First-principles data

According to GGA-PBEsol, Si₂CGe [#156] (at p = 2 GPa) has a density of states N(E) averaged over approximately E_F ± 0.2 eV of 0.260 states/eV per atom and a Fermi velocity averaged over the Fermi surface of 5.916 10⁵ m/s.
At the WC level, Zr₂Al [#140] (-1% biaxial strain parallel to (001)) shows a density of states N(E) averaged over approximately E_F ± 0.2 eV of 1.084 states/eV per atom.
According to r2SCAN meta-GGA, Si₄CSn₃ [#6] (+3% [010] uniaxial strain, lateral dimensions fixed) has a density of states N(E) averaged over approximately E_F ± 0.2 eV of 0.145 states/eV per atom, an elastic strain energy of 7.581 meV atom⁻¹ and a stress along the uniaxial loading direction (positive for tension) of 3.411 GPa.
At the GGA-PBEsol level, W₂MoSi₆ [#12] (+1% biaxial strain parallel to (001)) (remark: doubtful: the average over energy may be far from the value at the Fermi level itself, and can even change the other way) shows a density of states N(E) averaged over approximately E_F ± 0.2 eV of 0.088 states/eV per atom.
According to GGA-PBE, Re₃Fe₃Pt₂ [#38] (uniaxially strained by -4.5% along [001]) has a density of states N(E) averaged over approximately E_F ± 0.2 eV of 0.756 states/eV per atom, a spin polarisation in the vicinity of the Fermi level of 38.58 % and a maximum spin magnetic moment on a single atom of 1.857 μ_B.
At the GGA-PBEsol level, AsAlNSb [R3m] shows a density of states N(E) averaged over approximately E_F ± 0.2 eV of 0.079 states/eV per atom.
According to GGA-PBE, PdAg₄Cd₂In [#166] (at p = 1.5 GPa) has a density of states N(E) averaged over approximately E_F ± 0.2 eV of 0.288 states/eV per atom.
At the WC level, CaBi₂Pb [#123] (in the unit cell of LaBi₂Pb) shows a density of states N(E) averaged over approximately E_F ± 0.2 eV of 0.578 states/eV per atom and a Fermi velocity averaged over the Fermi surface of 6.888 10⁵ m/s.
According to GGA-PBEsol, Pt₆AgZn [#123] (uniaxially strained by +0.5% along [100]) has a density of states N(E) averaged over approximately E_F ± 0.2 eV of 0.777 states/eV per atom, an elastic strain energy of 0.170 meV atom⁻¹ and a stress along the uniaxial loading direction (positive for tension) of 0.678 GPa.
According to PBE+D3(BJ), 1T-PtSe2 [P-3m1] has a density of states N(E) averaged over approximately E_F ± 0.2 eV of 0.239 states/eV per atom and a Fermi velocity averaged over the Fermi surface of 4.748 10⁵ m/s.
According to PBE+D3(BJ), Sr₂Ga₃Al₅ [#3] has a density of states N(E) averaged over approximately E_F ± 0.2 eV of 0.236 states/eV per atom.
According to rSCAN, hexagonal ReB2 [P63/mmc] has a density of states N(E) averaged over approximately E_F ± 0.2 eV of 0.200 states/eV per atom.
At the r2SCAN meta-GGA level, WC-type MoN [P-6m2] shows a density of states N(E) averaged over approximately E_F ± 0.2 eV of 0.537 states/eV per atom and a Fermi velocity averaged over the Fermi surface of 6.391 10⁵ m/s.
According to DFT-LDA, ZrMoC₂ [#123] (+1.5% biaxial strain parallel to (001)) has a density of states N(E) averaged over approximately E_F ± 0.2 eV of 0.448 states/eV per atom and a Fermi velocity averaged over the Fermi surface of 6.053 10⁵ m/s.
At the r2SCAN meta-GGA level, Ni₄GeSi [#187] shows a density of states N(E) averaged over approximately E_F ± 0.2 eV of 0.552 states/eV per atom.
At the LAK level, palladium (-3% biaxial strain in (001), no Poisson relaxation) shows a density of states N(E) averaged over approximately E_F ± 0.2 eV of 2.042 states/eV per atom, a Fermi velocity averaged over the Fermi surface of 2.829 10⁵ m/s, an elastic strain energy of 27.45 meV atom⁻¹ and a mean in-plane normal stress in the tension-positive convention of -9.887 GPa.
According to DFT-LDA, Pt₃TeSe₅ [#157] (uniaxially strained by +1.5% along [112̄0]) has a density of states N(E) averaged over approximately E_F ± 0.2 eV of 0.295 states/eV per atom.
According to GGA-PBEsol, LaIr5 [P6/mmm] has a density of states N(E) averaged over approximately E_F ± 0.2 eV of 1.292 states/eV per atom.
At the r2SCAN meta-GGA level, RuNiCu3 [I4mm] shows a density of states N(E) averaged over approximately E_F ± 0.2 eV of 0.938 states/eV per atom.
At the DFT-LDA level, Re₃B [#63] (uniaxially strained by +3% along [010]) shows a density of states N(E) averaged over approximately E_F ± 0.2 eV of 0.552 states/eV per atom.
According to WC, NbN [Fm-3m] has a density of states N(E) averaged over approximately E_F ± 0.2 eV of 0.499 states/eV per atom.
According to r2SCAN meta-GGA, CrSe2 [P-3m1] has a density of states N(E) averaged over approximately E_F ± 0.2 eV of 0.474 states/eV per atom, a Fermi velocity averaged over the Fermi surface of 4.823 10⁵ m/s, a spin polarisation in the vicinity of the Fermi level of 53.61 % and a maximum spin magnetic moment on a single atom of 2.839 μ_B.
According to GGA-PBEsol, elemental bismuth [#129] has a density of states N(E) averaged over approximately E_F ± 0.2 eV of 0.563 states/eV per atom and a Fermi velocity averaged over the Fermi surface of 13.49 10⁵ m/s.
At the GGA-PBEsol level, TiRuO₄ [#65] (+1.2% [001]/[010] shear strain) shows a density of states N(E) averaged over approximately E_F ± 0.2 eV of 0.689 states/eV per atom, an elastic strain energy of 0.489 meV atom⁻¹ and a τ_shear of 1.233 GPa.